Simulation summary

At the PBEsol on r²SCAN+rVV10 geometries level, a freestanding ZnO thin film with (10-10) orientation and 6 cation layers derived from the wurtzite structure (P63mc) (2×1 slab, +1 O (as peroxide) per surface per 34 Å² cell) (remark: not checked against measurements) shows a specific surface energy (mean of both faces, relative to the crystal and free O2 at 0 K) of 1.4 J/m^2, an E_rel (refs. bulk P63mc WZ and free O2, 0 K) of 251.6 meV per cation, a chemisorption energy per O from O2 as a peroxo species on the bare film (negative when favoured) of 0.923 eV and an absolute vacuum-level difference between the two surfaces of 0.00 eV.

At the RPBE//rev-vdW-DF2 level, a (210)-oriented surface of Mo3Al [Pm-3n] (outer planes as cut: Mo/Al/Mo/AlMo4 at depths of 0.0/0.6/1.1/1.7 Å) (remark: not checked against measurements) shows a specific surface energy (at mid-range chemical potentials) of 2.6 J/m^2.

At the r²SCAN+rVV10 level, a free-standing Hf0.5Zr0.5O2 slab (parent phase: monoclinic P21/c, orientation: (100), cation layers: 6) (Hf and Zr alternating plane by plane, 2 surface O swapped one-for-one for NH on each side of a cell of area 27 Å²) (remark: not checked against measurements) shows a specific surface energy (mean of both faces, relative to the crystal and free NH3 and H2O at 0 K) of 3.1 J/m^2, an E − E_ref (ref.: bulk monoclinic P21/c with isolated NH3 and H2O at 0 K) of 877.9 meV per cation and a total-energy change per substitution of NH for O on the bare film, with uptake of NH3 and release of H2O (negative when energetically favoured) of 0.866 eV.

At the DFT (PBEsol) level, the (113) surface of CoSi2 (fluorite structure, unreconstructed, terrace ending in a whole Si-Co-Si layer, vicinal to (111), lowest-energy edge termination in PBEsol at midway chemical potentials, whose least coordinated atom is Si with 5 neighbours, with 1 more Si atom per period than the crystal and its terraces would have) (remark: not checked against measurements) shows a specific surface energy (chemical potentials midway between the pure elements' limits) of 2.1 J/m^2.

At the PBEsol on r²SCAN+rVV10 geometries level, a free-standing (100) film of 6 cation layers cut from antipolar orthorhombic (Pbca) HfO2 (indexed on a 10.0 × 5.2 × 5.0 Å cell, with 2 H2O taken up on each face per 26 Å² cell) (remark: the same calculation in r2SCAN+rVV10 missed its lab check) shows a specific surface energy (mean of both faces, relative to the crystal and free H2O at 0 K) of -0.2 J/m^2 and a [E(slab + n H2O) − E(bare slab) − n E(H2O)]/n of -1.726 eV.

As measured, Ag (Fm-3m) has a mean surface energy of 1.14 J/m² (crystal-vapour). According to RPBE on rescaled PBEsol geometries, a (110)-oriented surface of Ag [Fm-3m] (no reconstruction) (remark: not checked against measurements) has a specific surface energy of 0.7 J/m^2.

At the LDA on r²SCAN+rVV10 geometries level, a free-standing (110) film of 7 cation layers cut from cubic (Fm-3m) ZrO2 (bare, held to its symmetry) (remark: not checked against measurements; keeps its phase only while its symmetry is held) shows a specific surface energy (mean of both faces) of 1.7 J/m^2, a total energy relative to the bulk m-phase (P21/c) of 643.0 meV per cation and an absolute vacuum-level difference between the two surfaces of 0.00 eV.

At the RPBE on rescaled PBEsol geometries level, a (375)-oriented surface of TiN [Fm-3m] (unreconstructed, vicinal to N-ended (111), second lowest-energy edge termination in PBEsol at midway chemical potentials, whose least coordinated atom is N with 2 neighbours, stoichiometric) (remark: not checked against measurements; a single point with large forces left, so relaxing it would change the energy; may include a rearrangement that the flat terrace's cell can't make) shows a specific surface energy (chemical potentials midway between the pure elements' limits) of 3.1 J/m^2.

According to PBEsol on r²SCAN+rVV10 geometries, a free-standing rock-salt (Fm-3m) MgO(110) slab with 10 cation layers (2×2 lateral supercell (A = 50 Å²), top and bottom surfaces each carrying 7 H2O) (remark: the same calculation in r2SCAN+rVV10 missed its lab check) has a specific surface energy (mean of both faces, relative to the crystal and free H2O at 0 K) of -1.1 J/m^2 and a [E(slab + n H2O) − E(bare slab) − n E(H2O)]/n of -1.538 eV.

According to optB88-vdW//rev-vdW-DF2, a (210)-oriented surface of CoSi [P213] (outer planes as cut: Co/Si/Si/Co at depths of 0.0/0.1/0.2/0.3 Å) (remark: not checked against measurements) has a specific surface energy of 2.7 J/m^2.

According to rev-vdW-DF2, a (001)-oriented surface of Ni2Si [Pnma] (outer planes as cut: Si/Ni/Ni/Si at depths of 0.0/0.6/1.3/1.9 Å, axes: 5.0 × 3.7 × 7.0 Å) (remark: not checked against measurements) has a specific surface energy (at mid-range chemical potentials) of 2.3 J/m^2, a specific surface energy (Si-poor limit) of 2.5 J/m^2 and a specific surface energy (Si-rich limit) of 2.1 J/m^2.

At the LDA on rescaled PBEsol geometries level, a (301)-oriented surface of NiAl [Pm-3m] (unreconstructed, vicinal to Al-terminated (100), second most stable step-edge termination (PBEsol, mid-range chemical potentials), lowest-coordinated atom 6-fold Al, excess of 0.5 Al atoms per period relative to bulk plus terraces) (remark: not checked against measurements; may include a rearrangement that the flat terrace's cell can't make) shows a specific surface energy (chemical potentials midway between the pure elements' limits) of 2.5 J/m^2.

At the RPBE//rev-vdW-DF2 level, a (20-21)-oriented surface of VSi2 [P6222] (outer planes as cut: VSi2/VSi2/Si/VSi at depths of 0.0/0.6/1.2/1.3 Å) (remark: not checked against measurements) shows a specific surface energy of 2.2 J/m^2.

According to r²SCAN+rVV10 on rescaled PBEsol geometries, a (132)-oriented surface of Al3Sc (L12 structure, unreconstructed, vicinal to (111), second lowest-energy edge termination in PBEsol at midway chemical potentials, whose least coordinated atom is Al with 6 neighbours, with 0.33 fewer Sc atoms per period than the crystal and its terraces would have) (remark: not checked against measurements) has a specific surface energy (chemical potentials midway between the pure elements' limits) of 1.8 J/m^2.

At the HSE06 on r²SCAN+rVV10 geometries level, a freestanding GaN thin film with (11-20) orientation and 5 cation layers derived from the wurtzite structure (P63mc) (without adsorbed species) (remark: not checked against measurements) shows a specific surface energy (mean of both faces) of 1.9 J/m^2, an energy relative to bulk wurtzite (P63mc) of 670.0 meV per cation and an absolute vacuum-level difference between the two surfaces of 0.00 eV.

At the rev-vdW-DF2 level, the (112) surface of ZrAl3 [I4/mmm] (outer planes as cut: AlZr/Al2/AlZr/Al2 at depths of 0.0/0.7/1.4/2.1 Å, axes: 4.0 × 4.0 × 17.3 Å) (remark: not checked against measurements) shows a specific surface energy (at mid-range chemical potentials) of 2.0 J/m^2, a specific surface energy (Al-poor limit) of 1.9 J/m^2 and a specific surface energy (Al-rich limit) of 2.0 J/m^2.